DFT results

formula  case  method  remark  result
cubic-derived (Fm-3m) ZrO2 (110) film with 8 layers of metal ions and vacuum on both sides  clean slab  HSE06 on r2SCAN+rVV10 geometries  not checked against measurements; the film left that phase as it relaxed, and what it became depends on the search; the k-mesh can miss a band edge  ionisation energy I (mean of top and bottom faces) 6.22 eV; electron affinity χ (two-surface average) 1.46 eV; calculated band gap (counting any surface states) 4.76 eV
a free-standing (111) film of 5 cation layers cut from cubic P-43m HfO2  bare, held to its symmetry  r2SCAN+rVV10  not checked against measurements; keeps its phase only while its symmetry is held; the k-mesh can miss a band edge  surface ionization potential on the side where the vacuum level lies higher 7.08 eV; ionization energy of the surface with the lower vacuum level 7.03 eV; EEA on the high-vacuum-level side of the film 2.65 eV; EEA on the low-vacuum-level side of the slab 2.60 eV; calculated band gap (counting any surface states) 4.43 eV
unsupported 3-cation-layer (001) slab cleaved from ferroelectric o-Hf0.5Zr0.5O2 (Pca21)  polarization along the c axis, alternating Hf/Zr layers, per 26 Å² surface cell: 2 adsorbed H2O per side, 1 H⁺ moved from the positive to the negative side  r2SCAN+rVV10  the same calculation in HSE06 missed its lab check; sensitive to the arrangement of H; the k-mesh can miss a band edge  IP (bulk VBM, P⁺ surface) 6.15 eV; depth of the bulk valence band maximum below the vacuum level of the negative polar face 5.68 eV